DFT results

1. Hf4SiN2 in Cmcm: r²SCAN net moment 0.00 μB/atom
2. Hf12Sn3NbO32 in P1: r²SCAN (remark: the magnetic order is undecided) net moment 0.02 μB/atom
3. Lu3AlO6 in R-3: r²SCAN net moment 0.00 μB/atom
4. WNiB in Pnma: r²SCAN net moment 0.00 μB/atom
5. Hg3InI4 in Cmcm: r²SCAN+rVV10 net moment 0.00 μB/atom
6. zinc blende mercury(II) selenide in F-43m: r²SCAN+rVV10 net moment 0.00 μB/atom
7. NpRuGa2 in Cmcm: r²SCAN (remark: the magnetic order is undecided) net moment 0.89 μB/atom
8. Hf3BN2 in Immm: LDA net moment 0.00 μB/atom